YAsO3 (R3m) was studied in r²SCAN, where its bulk modulus B0 equals 74 GPa.